Calculated properties

* amorphous In-Ga-Zn oxide (In:Ga:Zn = 10:1:1), In atom (bonded to 5 O; 3.89 Å from the defect) at an O vacancy (charge +2; the missing O was bonded to 2 In and 1 Zn; nearest metals Zn at 1.7 Å, In at 2.5 Å, In at 2.6 Å, In at 3.4 Å and In at 3.5 Å): LAK on r²SCAN geometries (remark: such values missed their lab check, which had only other elements; a learned potential made the glass) ¹¹⁵In quadrupolar coupling constant C_Q 257 MHz
* amorphous In-Ga-O with In:Ga = 2:1, In atom (bonded to 5 O; 3.62 Å from the defect) at an O vacancy (charge +2; the missing O was bonded to 2 In and 2 Ga; nearest metals Ga at 2.3 Å, Ga at 2.3 Å, In at 2.4 Å, In at 2.4 Å and In at 3.6 Å): LAK on r²SCAN geometries (remark: such values missed their lab check, which had only other elements; a learned potential made the glass) ¹¹⁵In quadrupolar coupling constant C_Q 131 MHz
* amorphous In-Zn-O with In:Zn = 2:1, In atom (bonded to 5 O at 2.06 to 2.14 Å), pristine structure from quench run 3: r²SCAN with semicore states (remark: such values missed their lab check, which had only other elements; a learned potential made the glass) ¹¹⁵In quadrupolar coupling constant C_Q 182 MHz
* amorphous In-Zn-O with In:Zn = 1:5, In atom (bonded to 5 O; 2.91 Å from the defect) at interstitial H (charge +1; as a hydroxyl; nearest metals Zn at 2.3 Å, Zn at 2.4 Å, In at 2.5 Å, In at 2.7 Å and Zn at 2.9 Å): HSE06 on r²SCAN geometries (remark: such values missed their lab check, which had only other elements; a learned potential made the glass) ¹¹⁵In quadrupolar coupling constant C_Q 298 MHz